With AM05+SOC, we obtain for Al1 La1 Sn1 (P-6m2, hexagonal) a formation energy of -0.6 eV/atom.